Calculated properties

Calculations on the (001) surface plane of Mg8Ga [I4/mmm] (film thickness 8.8 Å) with r2SCAN yield an average nearest-neighbor distance of 2.974 Å, a slab thickness d between the centres of the outermost atoms of 6.635 Å and a shortest interatomic distance of 2.901 Å.
Calculations on Co2Ag3Cu [P3m1] with r2SCAN yield a formation energy per atom of 0.30 eV per atom.